Ti5N6 (Cmmm) by DFT (r2SCAN) → enthalpy of formation -1.8 eV/atom
Ge3U5 (I4/mcm), non-spin-polarized by DFT (r2SCAN) → calculated band gap 0.0 eV
BSe3W (P-3m1) by rev-vdW-DF2 → enthalpy of formation -0.4 eV/atom
(H3O)8NiSn3Cl24·32H2O (P-1) by hybrid DFT (HSE06) → calculated lowest direct bandgap 1.62 eV, calculated band gap with SOC 1.60 eV
(0001) Ga2Ge2KN2Th2 surface (R-3m) by r2SCAN+rVV10 → E_vac − EF 2.2 eV
Al5CuGa4N32V8Zn14 (P1) by DFT (r2SCAN) → shear modulus 80 GPa, Young modulus 208 GPa
B8Hf5In2 (C2/m) by DFT (r2SCAN) → enthalpy of formation -0.9 eV/atom
O14P5Tb (P2_1/c) by DFT (r2SCAN) → bulk modulus 64 GPa
(011) NiPdW surface (Pmmn), non-spin-polarized by DFT (r2SCAN) → specific surface energy 2.4 J/m2
AlSe2Zn (P-3m1) by r2SCAN+rVV10 → magnetization M 0.0 μ_B/atom
Al13SbP10S3 (P3) by r2SCAN+rVV10 → ρ 2.54 g/cm^3, E_coh 4.32 eV/atom
Al4As5InTeZn (Pmc2_1) by DFT (r2SCAN) → magnetization M 0.0 μ_B/atom